Calculated properties

ωB97M-V/SMD//B3LYP-D4 run on wet-etch step in which H3PO4 and H3O⁺ in water jointly break the Si-N bond of the SiCN cluster model Si(CH3)3-NHSiH3, direct reaction with 1 M pre-associated etchant without forming an adduct, 3 extra explicit solvent waters (remark: this method missed its lab check) finished: Gibbs free energy of association of the separated reactants into the reactant complex at 25 °C = -7.3 kJ/mol, relative free energy of the TS (Si-O formation, Si-N cleavage and H transfer, separated reactants = 0, 25 °C) = 18.7 kJ/mol, G(product complex) − G(separated reactants) at 25 °C = -59.6 kJ/mol
r²SCAN-D4/SMD//B3LYP-D4 run on H3PO4-mediated Al–N bond scission in the AlN model cluster AlCl2(H2O)-NH2 in water, plus 3 explicit H2O, etchant conc. 1 M, route beginning with attachment of the incoming group to the metal (remark: this method missed its lab check; includes the metal's uptake of water; the metal may hold too few waters) finished: Gibbs free energy of association of the separated reactants into the reactant complex at 25 °C = -28.3 kJ/mol, first transition-state free energy referenced to the reactants at infinite separation (aluminum–oxygen bond formation, 25 °C) = 9.0 kJ/mol, relative Gibbs energy of intermediate 1 (bond intact, new group other than H2O on the metal center, 25 °C, separated reactants = 0) = -5.2 kJ/mol, G(TS2, 3 H transfers) − G(separated reactants) at 25 °C = -8.6 kJ/mol, ΔG(separated reactants → Int2) at 25 °C, with the bond still intact and a new ligand other than water on the metal = -48.3 kJ/mol, ΔG‡ for Al-N cleavage with H transfer via TS3 measured from the separated reactants at 25 °C = 15.2 kJ/mol
r²SCAN-D4/SMD//B3LYP-D4 run on the aqueous cleavage of the Si-H bond of SiH(NH2)2-H (a cluster model of hydrogen-rich nitride or polysilazane) by water, 3 further explicit waters, in pure water, associative path (remark: this method missed its lab check) finished: Gibbs free energy of association of the separated reactants into the reactant complex at 25 °C = 9.6 kJ/mol, Gibbs free energy of the first transition state (Si-O bond formation and H transfer) relative to the separated reactants at 25 °C = 56.9 kJ/mol, G_rel of the 1st intermediate (adduct, T = 25 °C, referenced to separated reactants) = 34.2 kJ/mol, Gibbs free energy of the second intermediate (adduct) relative to the separated reactants at 25 °C = -17.8 kJ/mol, free energy at 25 °C of the third activated complex (2 hydrogen transfers) with the separated reactants taken as zero = 2.7 kJ/mol, relative free energy ΔG of the adduct INT3 at 25 °C with the separated reactants as reference = -42.0 kJ/mol
ωB97M-V/C-PCM//B3LYP-D4 run on Si–N bond cleavage in the silicon nitride cluster model SiH(OH)2-NHSiH3 by two HF molecules in aqueous solution, associative mechanism, 3 additional explicit waters, preformed etchant complex at 1 mol/L (remark: this method missed its lab check) finished: Gibbs free energy of association of the separated reactants into the reactant complex at 25 °C = 28.0 kJ/mol, first transition-state free energy referenced to the reactants at infinite separation (silicon–fluorine bond formation, 25 °C) = 48.3 kJ/mol, Gibbs free energy of the intermediate (adduct) relative to the separated reactants at 25 °C = -10.1 kJ/mol, G(product complex) − G(separated reactants) at 25 °C = -46.6 kJ/mol
r²SCAN-D4/SMD//B3LYP-D4 run on B-O bond cleavage in the borosilicate glass cluster model BF2-OSi(OH)3 by two HF molecules in aqueous solution, associative mechanism, 3 additional explicit waters, preformed etchant complex at 1 mol/L (remark: this method missed its lab check) finished: Gibbs free energy of association of the separated reactants into the reactant complex at 25 °C = 9.1 kJ/mol, Gibbs activation energy ΔG‡ of TS1 measured from the separate reactants (3 H transfers with formation of the B-F bond, 25 °C) = 4.2 kJ/mol, G_rel of the 1st intermediate (adduct, T = 25 °C, referenced to separated reactants) = -43.9 kJ/mol, Gibbs free energy of the second intermediate (adduct) relative to the separated reactants at 25 °C = -28.8 kJ/mol, G(product complex) − G(separated reactants) at 25 °C = -62.3 kJ/mol
ωB97M-V/SMD//B3LYP-D4 run on the aqueous cleavage of the Si-O bond of Si(CH3)2-O in the ring Si(CH3)2O(SiH2O) (a cluster model of a low-k organosilicate) by HF, 3 further explicit waters, etchant at 1 mol/L, associative path (remark: this method missed its lab check) finished: Gibbs free energy of association of the separated reactants into the reactant complex at 25 °C = 26.9 kJ/mol, G(product complex) − G(separated reactants) at 25 °C = -91.8 kJ/mol
LC-ωPBE-D3(BJ)/SMD//B3LYP-D4 run on the aqueous cleavage of the Sn-N bond of SnF3-NHSn(OH)3 (a cluster model of the oxidised surface of a nitride of Sn) by HF with H3O⁺, 3 further explicit waters, etchant at 1 mol/L, its parts already together, a path on which the metal first binds the new group (remark: this method missed its lab check; includes the metal's uptake of water; the metal may hold too few waters; forms with a further bridge, which can be much lower, were left out) finished: Gibbs free energy of association of the separated reactants into the reactant complex at 25 °C = -179.6 kJ/mol, Gibbs activation energy ΔG‡ of TS1 measured from the separate reactants (2 H transfers with formation of the Sn-F bond, 25 °C) = -130.5 kJ/mol, Gibbs free energy of the intermediate (bond intact, new non-water ligand on the metal) relative to the separated reactants at 25 °C = -205.8 kJ/mol, ΔG‡ of the second TS (Sn–N scission with H transfer, 25 °C) measured from the separated reactants = -108.1 kJ/mol, G(product complex) − G(separated reactants) at 25 °C = -240.6 kJ/mol
PBE0-D3(BJ)/SMD//B3LYP-D4 run on H3PO4-mediated Si–O bond scission in the SiO2 model cluster Si(OSiH3)(OH)2-OSiH3 in water, 2 additional explicit water molecules, 1 M etchant, associative mechanism (remark: this method missed its lab check) finished: Gibbs free energy of association of the separated reactants into the reactant complex at 25 °C = 14.8 kJ/mol, first transition-state free energy referenced to the reactants at infinite separation (silicon–oxygen bond formation, 25 °C) = 43.9 kJ/mol, G_rel of the 1st intermediate (adduct, T = 25 °C, referenced to separated reactants) = 37.2 kJ/mol, TS2 free energy referenced to the free reactants (H-transfer step, T = 25 °C) = 64.4 kJ/mol, Gibbs free energy of the second intermediate (adduct) relative to the separated reactants at 25 °C = 60.0 kJ/mol, G(product complex) − G(separated reactants) at 25 °C = 15.4 kJ/mol
r²SCAN-D4/SMD//B3LYP-D4 run on aqueous cleavage of the Si-O bond of Si(CH=CH2)(CH3)2-OSiH3 (a cluster model of a silylated oxide or low-k film) by water, extra explicit H2O: 3, medium: pure water, mechanism: direct with no adduct (remark: this method missed its lab check) finished: Gibbs free energy of association of the separated reactants into the reactant complex at 25 °C = 18.8 kJ/mol, ΔG‡ relative to separated reactants (Si-O forming, Si-O breaking, 4 H transfers, 25 °C) = 124.2 kJ/mol, G(product complex) − G(separated reactants) at 25 °C = 26.4 kJ/mol
ωB97M-V/SMD//B3LYP-D4 run on oxidative attack of H2O2 on the Si–Si bond of Si(OH)3–SiH(SiH3)2 (a cluster representing silicon) in water, extra explicit H2O: 3, etchant: 1 mol/L, reaction type: multistep oxidation (remark: this method missed its lab check) finished: Gibbs free energy of association of the separated reactants into the reactant complex at 25 °C = 17.8 kJ/mol, G_rel of the 1st intermediate (adduct, T = 25 °C, referenced to separated reactants) = 75.4 kJ/mol, TS2 free energy referenced to the free reactants (H-transfer step, T = 25 °C) = 77.5 kJ/mol, Gibbs free energy of the second intermediate (adduct) relative to the separated reactants at 25 °C = 53.3 kJ/mol, Gibbs energy of the third transition state relative to the separated reactants (Si-O forms, Si-Si breaks, O-O breaks and 2 H transfers, 25 °C) = 103.0 kJ/mol, G(product complex) − G(separated reactants) at 25 °C = -514.2 kJ/mol
PBE0-D3(BJ)/SMD//B3LYP-D4 run on H3PO4-mediated Si–O bond scission in the SiO2 model cluster Si(OH)2F-OSiH3 in water, 4 additional explicit water molecules, 1 M etchant, associative mechanism (remark: this method missed its lab check) finished: Gibbs free energy of association of the separated reactants into the reactant complex at 25 °C = 9.4 kJ/mol, first transition-state free energy referenced to the reactants at infinite separation (silicon–oxygen bond formation, 25 °C) = 36.1 kJ/mol, Gibbs free energy of the intermediate (adduct) relative to the separated reactants at 25 °C = 20.1 kJ/mol, ΔG‡ of the second TS (Si–O scission with H transfer, 25 °C) measured from the separated reactants = 59.5 kJ/mol, G(product complex) − G(separated reactants) at 25 °C = 25.0 kJ/mol
r²SCAN-D4/SMD//B3LYP-D4 run on SiF3-Si(SiH3)2GeH3 SiGe cluster model with its Si-Si bond oxidized by HO2⁻ in aqueous solution, extra explicit H2O: 3, etchant: 1 mol/L, reaction type: multistep oxidation (remark: this method missed its lab check) finished: Gibbs free energy of association of the separated reactants into the reactant complex at 25 °C = 16.9 kJ/mol, Gibbs free energy of the intermediate (adduct) relative to the separated reactants at 25 °C = -59.8 kJ/mol, G_rel of TS2 (Si–O formation + Si–Si scission + O–O scission + H transfer, 25 °C, zero at isolated reactants) = -65.3 kJ/mol, G(product complex) − G(separated reactants) at 25 °C = -561.8 kJ/mol